formula; space group; system; theory; remark; result
amorphous In-Ga-O with In:Ga = 1:1; -; "H atom (neighbours In at 1.80 Å (which has 5 O); nearest O at 2.58 and 2.70 Å; H at 1.87 Å) at two interstitial H from a split H2 (charge 0; as one H on metal and a hydroxyl; the metals nearest to either H are In at 1.8 Å, Ga at 2.3 Å, In at 2.7 Å, In at 2.7 Å and In at 2.8 Å)"; HSE06 on r²SCAN geometries; "such values missed their lab check, which had only other elements; a learned potential made the glass"; "quadrupole coupling C_Q of ²H 0.044 MHz; field-gradient asymmetry η 0.11"
rock-salt magnesium oxide; -; boron at the oxygen position, neutral, 3 unpaired electrons, 1e20 defects/cm³; HSE06 (partly with r²SCAN force constants) + T-matrix and Boltzmann transport; "the same calculation in r2SCAN missed its lab check; leaves out scattering by the defect's spin or reorientation"; "lattice thermal conductivity at 300 K (free paths limited by boundaries to 20 nm) 17.3 W/(m K); lattice thermal conductivity at 300 K (free paths limited by boundaries to 100 nm) 27.7 W/(m K); lattice thermal conductivity at 300 K (free paths limited by boundaries to 1000 nm) 38.0 W/(m K)"
zinc-blende gallium arsenide; -; molybdenum at the gallium position, charge -1, atom: Ga with 4 As at 2.45 to 2.46 Å, 4.0 Å from the defect; DFT (r2SCAN); -; "Bader charge of Ga (ground state) 0.64 e; change in the Bader charge of Ga (from the perfect crystal) -0.03 e"
ZrN (zirconium nitride); Fm-3m; bound P–vacancy pair, with the vacancy on the N site,, P next to 6 Zr, including the vacancy's formation, P taken from P2 gas, removed N referred to the pure element; RPBE on rescaled r²SCAN geometries; not checked against measurements; "solution energy (without zero-point energy) 2.04 eV; solution energy (with zero-point energy from r2SCAN) 2.10 eV"
amorphous In-Zn-O with In:Zn = 1:3; -; "O atom (bonded to 3 In and 1 Zn; 2.75 Å from the defect) at an O vacancy holding one H (charge +1; as H on metal; the missing O was bonded to 1 In and 3 Zn; nearest metals Zn at 1.8 Å, Zn at 2.0 Å, In at 2.4 Å, Zn at 2.5 Å and Zn at 3.0 Å)"; LAK on r²SCAN geometries; "such values missed their lab check; a learned potential made the glass"; quadrupole coupling C_Q of ¹⁷O -2.52 MHz
transition state of the gas-phase protolysis Rh(EtCp)(chd) + HBr → Rh(chd)Br + EtCpH; -; "singlet path; EtCpH: 1-ethylcyclopentadiene, chd: 1,3-cyclohexadiene"; ωB97X-D3(BJ); -; "magnitude of the imaginary frequency 363 cm-1; total Hirshfeld charge on the first reactant's atoms 0.46 e"
β-Ga2O3; C2/m; Fe on Ga's site next to Li on Ga's site, charge 0, spin 5/2, on the Ga site with 4 O at a mean 1.84 Å and the Ga site with 6 O at a mean 2.00 Å, about C1 symmetry, nucleus: Ga with 6 O at 1.93 to 2.07 Å, 4.68 Å from the atom with the most spin; DD-PBE0 on HSE06 geometries; the isotropic part lacks core polarization; "isotropic ⁶⁹Ga hyperfine coupling a -13.1 MHz; axial ⁶⁹Ga hyperfine coupling b (A∥ = a + 2b) -0.23 MHz"
TaAl3 (tantalum trialuminide); I4/mmm; D022 structure, in compression along [110], other stresses relaxed; DFT (r2SCAN); "not checked against measurements; approximate; only a few wavevectors were tested"; "true stress at the first instability (by a soft phonon) 74.5 GPa; engineering compressive strain at the first instability 12.9 %"
a-Si2N2O terminated by NH2 (1.7 nm⁻²), OH (3.4 nm⁻²) and NH (3.4 nm⁻²); -; "surface N atom (bonded to H and 3 Si; donating an H bond to O; 2.1 Å below the adsorbate-free surface's top heavy atom) beside intact adsorbed AlCl3, coverage 0.85 per nm²"; r²SCAN ΔSCF on r²SCAN+rVV10 geometries; "its lab check passed, but had no case like this; one small patch, and a learned potential made the glass; the surface is metastable, as it has a lower form; a bond of the surface opens"; "core-level N 1s binding energy (from the vacuum level of the adsorbate-free surface, calibrated to one measured line) 403.93 eV; core-level N 1s binding-energy shift (relative to the substrate's own line) 1.73 eV; initial-state part of the N 1s shift (relative to the substrate's own line) 1.56 eV; final-state (screening) part of the N 1s shift (relative to the substrate's own line) 0.17 eV"
alpha-Al2O3; R-3c; Cl on O's site, charge +1, C2 symmetry, atom: the defect's Cl, with 4 Al and 2 O as neighbours; HSE06 at r²SCAN's lattice; -; single-atom (Einstein) wavenumber (stiffest axis, with all other atoms held) 479 cm-1
amorphous In-Ga-O with In:Ga = 2:1; -; "O atom (bonded to 2 In and 2 Ga; 3.54 Å from the defect) at two interstitial H from a split H2 (charge 0; as one H on metal and a hydroxyl; the metals nearest to either H are In at 1.8 Å, Ga at 2.6 Å, In at 2.7 Å, In at 2.7 Å and In at 2.8 Å)"; DFT (r2SCAN); "such values missed their lab check; a learned potential made the glass"; "quadrupole coupling C_Q of ¹⁷O -3.30 MHz; field-gradient asymmetry η 0.37"
monoclinic HfO2(-111) bearing 2.3 terminal OH and 2.3 bridging OH per nm² (hydroxylated); -; reaction O-H* + ZnMe2 → O-ZnMe* + CH4 (first ligand exchange), 1.31 nm² cell; HSE06-D3(BJ)//r²SCAN+rVV10; "not checked against measurements; the reference surface relaxed to a lower form"; "reaction energy (from the separated reactants to the separated products) -1.49 eV; reaction energy (from the separated reactants to the adsorbed products, before desorption) -1.69 eV; desorption energy of the gaseous product 0.20 eV"
amorphous Ga-Zn-O with Ga:Zn = 1:5; -; "O atom (bonded to 4 Zn; 3.52 Å from the defect) at interstitial H (charge +1; as a hydroxyl; nearest metals Zn at 2.4 Å, Zn at 2.5 Å, Zn at 2.6 Å, Zn at 2.8 Å and Zn at 2.8 Å)"; LAK on r²SCAN geometries; "such values missed their lab check; a learned potential made the glass"; quadrupole coupling C_Q of ¹⁷O -0.50 MHz
4H-SiC; P63mc; C on Si's site next to vanadium (V, which isn't a vacancy) on Si's site, 4H polytype, charge -1, spin 1, on the quasi-cubic site of Si and the quasi-cubic site of Si, about C1 symmetry, nucleus: C with 4 C at 1.61 to 1.68 Å, part of the defect, 3.06 Å from the atom with the most spin; hybrid DFT (HSE06); -; "isotropic ¹³C hyperfine coupling a 14.2 MHz; axial ¹³C hyperfine coupling b (A∥ = a + 2b) 1.08 MHz; net spin on the atom (in its Voronoi cell) 0.015 electrons; net s spin on the atom (in its PAW sphere) 0.004 electrons; net p spin on the atom (in its PAW sphere) 0.009 electrons"
hafnon (hafnium silicate); -; defect pair of a silicon-on-hafnium antisite and titanium at the hafnium position, charge +1, spin 1/2, about C1 symmetry, nucleus: Hf with 8 O at 2.07 to 2.48 Å, 2.16 Å from the atom with the most spin; r²SCAN on HSE06 geometries; the isotropic part lacks core polarization; "isotropic ¹⁷⁷Hf hyperfine coupling a -15.2 MHz; axial ¹⁷⁷Hf hyperfine coupling b (A∥ = a + 2b) -0.52 MHz"
ML GaSe/ML Al2Se3 vdW heterostructure (Al2Se3 in the polar α-In2Se3 phase); -; 1×1 on 1×1 cells, the polar layer strained to fit, as the polar layer's dipole switches from away from GaSe to toward it; HSE06-D3(BJ) on r²SCAN+rVV10 geometries; not checked against measurements; "change in energy 1.05 meV/Å²; change in the electrostatic potential step (vacuum above minus below) 3.868 V"